CdSb2O4 (P4_2/mbc, tetragonal) (temperature: 900, carriers: holes, doping: 19) was studied in r2SCAN meta-GGA, where its p-type power factor anisotropy at 900 K (AMSET, best-axis peak over worst-axis value at the same doping) equals 1.8, its peak p-type ZT at 900 K with an assumed lattice thermal conductivity equals 0.17, its deformation potential E_def of the valence band equals 0.8 eV, its electronic contribution to the dielectric constant as entered in AMSET equals 4.1, its static permittivity entered in the AMSET transport calculation equals 9.8 and its effective polar phonon energy equals 34 meV.